| crystal | case | method | remark | defect formation energy, q = 0 [eV] |
|---|---|---|---|---|
| vacant O site in amorphous InGaZnO4 (3 K/ps quench) | mean over 4 sites with 1 In + 1 Ga + 1 Zn around the O site, Fermi level at the conduction band minimum, against ½O2 | hybrid DFT (HSE06) | a learned potential made the glass; not checked against measurements; some of its traps are shallow in r2SCAN, and may ionise in a larger cell | 3.44 |